WSi2 (I4/mmm), C11b crystal, stretched equibiaxially in the (100) plane, thickness unconstrained by r²SCAN (remark: past the first instability in r2SCAN) => length of the most stretched W–Si bond at 10% biaxial strain 2.929 angstrom, length of the most stretched W–Si bond at 11.4% biaxial strain 2.985 angstrom, length of the most stretched W–Si bond at 12% biaxial strain 3.009 angstrom, length of the most stretched W–Si bond at 13% biaxial strain 3.054 angstrom, length of the most stretched W–Si bond at 14% biaxial strain 3.106 angstrom